Simulation summary

wurtzite GaN in P63mc, Mn on Ga's site next to interstitial Be, charge +1, spin 5/2, about Cs symmetry, nucleus: Ga with 4 N at 1.91 to 1.97 Å, 3.21 Å from the atom with the most spin | PBEsol on HSE06 geometries (remark: the isotropic part lacks core polarization) | isotropic ⁶⁹Ga hyperfine coupling a 18.2 MHz | axial ⁶⁹Ga hyperfine coupling b (A∥ = a + 2b) 1.05 MHz